{"formula": "tetragonal PtK2H4", "sg": "I4/mmm", "case": "substitutional rubidium impurity at the potassium site, 1 of 8 replaced", "xc": "AM05", "calculated largest spacing between adjacent energy levels near the Fermi level [eV]": 2.688, "calculated occupied-unoccupied gap [eV]": 2.688}